We ran r²SCAN shifted to the HSE06 gap on YSm<sub>3</sub>Li<sub>4</sub>Se<sub>8</sub> (space group R-3m) and found that its long-wavelength refractive index is 2.49, its high-frequency dielectric constant ε<sub>∞</sub> is 6.20, its n at 589 nm is 2.68, its static electronic birefringence is 0.108, its Δn at 589 nm is 0.146 and its direct absorption edge (α = 1 μm⁻¹) is 3.24 eV.

We ran r²SCAN shifted to the HSE06 gap on Ca<sub>2</sub>SrSbN (space group P4/mmm) and found that its long-wavelength refractive index is 2.83, its high-frequency dielectric constant ε<sub>∞</sub> is 8.03, its n at 589 nm is 3.17, its static electronic birefringence is 0.109, its Δn at 589 nm is 0.043 and its direct absorption edge (α = 1 μm⁻¹) is 1.04 eV.

When C<sub>14</sub>H<sub>12</sub>N<sub>2</sub>O<sub>4</sub> (space group P-1) is calculated with r²SCAN+rVV10 shifted to the HSE06 gap, the long-wavelength refractive index is 1.81, the high-frequency dielectric constant ε<sub>∞</sub> is 3.28, the n at 589 nm is 1.87, the static electronic birefringence is 0.535, the Δn at 589 nm is 0.610 and the V<sub>d</sub> is 19.

When CuY<sub>2</sub>S<sub>4</sub> (space group P2<sub>1</sub>/c) is calculated with r²SCAN shifted to the HSE06 gap, the long-wavelength refractive index is 2.72, the high-frequency dielectric constant ε<sub>∞</sub> is 7.42, the n at 589 nm is 2.96, the static electronic birefringence is 0.096, the Δn at 589 nm is 0.111 and the V<sub>d</sub> is 7.8.

When Bi4GeS7 (space group P-3m1) is calculated with r²SCAN+rVV10 shifted to the HSE06 gap, the long-wavelength refractive index is 3.72, the high-frequency dielectric constant ε<sub>∞</sub> is 13.8, the n at 589 nm is 4.83, the static electronic birefringence is 0.223, the Δn at 589 nm is 0.673 and the direct absorption edge (α = 1 μm⁻¹) is 1.71 eV.

We ran r²SCAN shifted to the HSE06 gap on UBa<sub>2</sub>Na<sub>2</sub>O<sub>2</sub>S<sub>4</sub> (space group P-1) and found that its long-wavelength refractive index is 2.14, its high-frequency dielectric constant ε<sub>∞</sub> is 4.57, its n at 589 nm is 2.27, its static electronic birefringence is 0.196, its Δn at 589 nm is 0.311 and its direct absorption edge (α = 1 μm⁻¹) is 2.80 eV.

When YCsGeS<sub>4</sub> (space group P2<sub>1</sub>/m) is calculated with r²SCAN+rVV10 shifted to the HSE06 gap, the long-wavelength refractive index is 2.18, the high-frequency dielectric constant ε<sub>∞</sub> is 4.77, the n at 589 nm is 2.27, the static electronic birefringence is 0.084, the Δn at 589 nm is 0.105 and the V<sub>d</sub> is 19.

When FePaMoO6 (space group P-31c) is calculated with r²SCAN+U shifted to the HSE06 gap, the long-wavelength refractive index is 2.68, the high-frequency dielectric constant ε<sub>∞</sub> is 7.20, the n at 589 nm is 2.55, the static electronic birefringence is 0.235, the Δn at 589 nm is 0.125 and the direct absorption edge (α = 1 μm⁻¹) is 1.18 eV.

When Sc<sub>3</sub>AsO<sub>7</sub> (space group C222<sub>1</sub>) is calculated with r²SCAN shifted to the HSE06 gap, the long-wavelength refractive index is 2.01, the high-frequency dielectric constant ε<sub>∞</sub> is 4.06, the n at 589 nm is 2.05, the static electronic birefringence is 0.007, the Δn at 589 nm is 0.007 and the V<sub>d</sub> is 41.

When Nb<sub>2</sub>SnBaO<sub>8</sub> (space group C2/m) is calculated with r²SCAN shifted to the HSE06 gap, the long-wavelength refractive index is 1.82, the high-frequency dielectric constant ε<sub>∞</sub> is 3.32, the n at 589 nm is 1.85, the static electronic birefringence is 0.078, the Δn at 589 nm is 0.083 and the V<sub>d</sub> is 41.

We ran r²SCAN shifted to the HSE06 gap on Nd<sub>2</sub>O<sub>4</sub> (space group C2/m) and found that its long-wavelength refractive index is 1.96, its high-frequency dielectric constant ε<sub>∞</sub> is 3.83, its n at 589 nm is 1.99, its static electronic birefringence is 0.101, its Δn at 589 nm is 0.109 and its V<sub>d</sub> is 43.

When In2SiF6 (space group Fmmm) is calculated with r²SCAN+rVV10 shifted to the HSE06 gap, the long-wavelength refractive index is 1.84, the high-frequency dielectric constant ε<sub>∞</sub> is 3.39, the n at 589 nm is 1.93, the static electronic birefringence is 0.187, the Δn at 589 nm is 0.277 and the V<sub>d</sub> is 12.